Calculated properties

triiron tetraselenide (space group P-1, No. 2) / r2SCAN / iron 3d occupation number per atom 6.5 / Fe 3d-band center vs. EF (occupied states) -3.54 eV / selenium 4p occupation number per atom 4.6 / Se 4p-band center vs. EF (occupied states) -3.56 eV
Ga2Mn6N (space group P4/mmm, No. 123) / r2SCAN / elastic stiffness constant C11 171 GPa / elastic stiffness constant C12 46.5 GPa / elastic stiffness constant C13 53.4 GPa / elastic stiffness constant C33 139 GPa / elastic stiffness constant C44 63.5 GPa / elastic stiffness constant C66 64.5 GPa
BiGaPt2Ti2 (space group I-42d, No. 122) / r2SCAN / avg. Bader vol. (Ti) 11.2 Å³ / avg. Bader vol. (Pt) 26.4 Å³ / avg. Bader vol. (Ga) 15.9 Å³ / avg. Bader vol. (Bi) 25.7 Å³
AuNi4Nb (space group F-43m, No. 216) / r2SCAN / elastic stiffness constant C11 347 GPa / elastic stiffness constant C12 172 GPa / elastic stiffness constant C44 115 GPa
Nb5HfC6 (space group C2/m, No. 12) / r2SCAN / avg. Bader vol. (Hf) 10.5 Å³ / avg. Bader vol. (Nb) 10.9 Å³ / avg. Bader vol. (C) 12.0 Å³
TaMnO4 (space group C2/m, No. 12) / r²SCAN+SOC / MAE/V 0.62 MJ/m³ / MCA energy 0.30 meV per magnetic atom
SrGe7P12 (space group R-3) / r2SCAN / mean atoms-in-molecules (AIM) charge on Sr 1.60 e / mean atoms-in-molecules (AIM) charge on Ge 0.57 e / mean atoms-in-molecules (AIM) charge on P -0.46 e
MgHgTe2 (space group I-42d) / HSE06 / computed band-gap energy 1.6 eV